1. H_i point defect near the interface of a-HfO$_2$ on a-Al$_2$O$_3$, within amorphous HfO$_2$, 4.5 Å off interface 2, attached to 1 O in charge state q = +1, to 2 Hf in charge state q = -1: HISS (remark: one site in one model; a metastable level in HSE06; the H stays a proton, with its electrons on the stack's own atoms; not converged with the cell's size; the same calculation in HSE06 missed its lab check) E$_t$ − E$_v$ (0/-1), a-HfO$_2$ 2.60 eV
2. CuAl$_2$ (copper dialuminide) (space group #140), substitutional-interstitial Ti-O pair (Ti on the Al site), θ phase structure, 96-site supercell, 3.96 Å apart, sharing no host neighbours, O beside 4 Al: DFT (r2SCAN) relaxation volume change ΔV$_{rel}$ on pairing -0.1 Å3, largest displacement among the host lattice atoms 0.23 Å, partial charge on titanium from Bader analysis 1.09 e, minimum Ti-Cu distance 2.63 Å, displacement of Ti from the ideal lattice site 0.14 Å, partial charge on oxygen from Bader analysis -1.84 e